Calculated properties

DFT-HSE06 predicts that Na₂SrMg(PO₄)₂ in C2/c, monoclinic has a calculated minimum vertical gap between the valence and conduction bands of 7.12 eV and a calculated band gap in the presence of spin-orbit coupling of 7.12 eV. DFT-HSE06 predicts that EuBiVO₅ in P1̄, triclinic has a calculated minimum vertical gap between the valence and conduction bands of 0.91 eV.